Task: estimate the OFR2 result for Pt2CoNiCu2Al4 [Cm] (remark: doubtful: it includes the strain energy of another functional's geometry).
Answer: E_mix (ref. PtNiCuAl2 and PtCoCuAl2, both P3m1) 0.456 meV per atom